Calculated properties

With B3LYP, we obtain for TaNSe [Pmmn, #59] a net magnetization of 0.00 Bohr magnetons per atom.
Calculations on Al$_{3}$LuO$_{6}$ [P2$_{1}$/c, #14] with DFT-r2SCAN yield a net magnetization of 0.00 Bohr magnetons per atom.
Calculations on trigonal ErO9Ru3 [#164] with DFT-r2SCAN (remark: 4f moments left out) yield a net magnetization of 0.00 Bohr magnetons per atom.
With r2SCAN+U, we obtain for TiAlGaSc$_{15}$Fe$_{3}$Cu$_{15}$O$_{38}$N [P3, #143] a net magnetization of 0.00 Bohr magnetons per atom.
Calculations on sulfur [P2$_{1}$, #4] with rev-vdW-DF2 yield a net magnetization of 0.00 Bohr magnetons per atom.
Calculations on tetragonal HMnPd4 [#123] with DFT-r2SCAN (remark: the magnetic order is undecided) yield a net magnetization of 0.00 Bohr magnetons per atom.
Calculations on MnPt2 [I4/mmm] with DFT-r2SCAN yield a net magnetization of 0.00 Bohr magnetons per atom.
Calculations on Bi$_{2}$FeW [C2/m, #12] with r2SCAN+rVV10 (remark: the magnetic order is undecided) yield a net magnetization of 0.67 Bohr magnetons per atom.
With DFT-r2SCAN, we obtain for Cr$_{3}$La [P2$_{1}$/m, #11] a net magnetization of 0.00 Bohr magnetons per atom.
Calculations on Al$_{9}$Mn$_{3}$Y$_{2}$Ca$_{4}$ [P$\bar{3}$m1, #164] with DFT-r2SCAN (remark: the magnetic order is undecided) yield a net magnetization of 0.19 Bohr magnetons per atom.
Calculations on Zr$_{3}$LaN$_{5}$ [R3m, #160] with DFT-r2SCAN yield a net magnetization of 0.00 Bohr magnetons per atom.
With DFT-r2SCAN, we obtain for BC2N [R3m] a net magnetization of 0.00 Bohr magnetons per atom.
Calculations on Bi$_{2}$Ta$_{2}$O [P1, #1] with r2SCAN+rVV10 (remark: the magnetic order is undecided) yield a net magnetization of 0.01 Bohr magnetons per atom.
With DFT-r2SCAN, we obtain for BiAu$_{7}$Cr [P4mm, #99] a net magnetization of 0.00 Bohr magnetons per atom.
With DFT-r2SCAN, we obtain for Cu2Ru2O5 [P-1] a net magnetization of 0.10 Bohr magnetons per atom.
Calculations on Ni$_{2}$CoGe$_{2}$ [C2/m, #12] with DFT-r2SCAN (remark: the magnetic order is undecided) yield a net magnetization of 0.37 Bohr magnetons per atom.
Calculations on VPtO$_{2}$ [C2/m, #12] with r2SCAN+U (remark: the magnetic order is undecided) yield a net magnetization of 0.32 Bohr magnetons per atom.
With DFT-r2SCAN, we obtain for ZnMn$_{6}$GeN$_{2}$ [Pmmn, #59] a net magnetization of 0.00 Bohr magnetons per atom.
With DFT-r2SCAN, we obtain for CdAs [Pbca] a net magnetization of 0.00 Bohr magnetons per atom.
Calculations on AlMn$_{2}$Ge$_{2}$ [C2/m, #12] with DFT-r2SCAN yield a net magnetization of 0.00 Bohr magnetons per atom.
With DFT-r2SCAN, we obtain for α-boron suboxide a net magnetization of 0.00 Bohr magnetons per atom.
Calculations on SbBF$_{8}$ [Cmcm, #63] with r2SCAN+rVV10 yield a net magnetization of 0.00 Bohr magnetons per atom.
With DFT-r2SCAN, we obtain for SrLa [Pm-3m] a net magnetization of 0.00 Bohr magnetons per atom.
With r2SCAN+U, we obtain for TiScMnO$_{5}$ [Cmc2$_{1}$, #36] (remark: the magnetic order is undecided) a net magnetization of 0.50 Bohr magnetons per atom.